Simulation summary

barium-doped Hf0.5Zr0.5O2 in the polar Pca2_1 phase, Ba on 3.12% of cation sites with compensating V_O on 1.56% of O sites, (001)-oriented film at +2% biaxial strain, single Zr16Hf15BaO63 special quasirandom structure; r2SCAN+rVV10; effective coordination number of oxygen 3.3; average bond distance of O to its bonded neighbors 2.147 Å